Computed values

With HSE06 ΔSCF on r²SCAN+rVV10 geometries, we obtain for a Cl atom (in Cl3HMoO; bonded to Mo; one of 3 alike) of the adsorbed product of the step O-MoCl4* + H2O → O-MoCl3(OH)* + HCl (earlier: MoCl5 binds at O-H and loses Cl as HCl) on α-cristobalite SiO2 (101) with silanol number αOH = 4.9 nm⁻² (single silanols) (surface coverage 0.61 nm⁻²) (remark: its lab check passed, but had no case like this; the product may have lower forms) a core-level Cl 2p3/2 binding energy (from the vacuum level of the adsorbate-free surface, calibrated to one measured line) of 204.69 eV. Calculations on a Cl atom (in Cl4Si2; bonded to Si, and to Ru of the surface; Cl-Si 2.21 Å, Cl-surface Ru 2.53 Å) of reacted Si2Cl6 (split into Cl4Si2 (on O and Ru) and 2 × Cl (on Ru)) on Ru(0001), with a quarter layer of O in hcp hollows (2×2) (coverage 0.99 per nm²) with RPBE ΔSCF on r²SCAN+rVV10 geometries (remark: its lab check passed, but had no case like this; other products may be lower) yield a core-level Cl 2p3/2 binding energy (from the Fermi level, calibrated to one measured line) of 198.87 eV.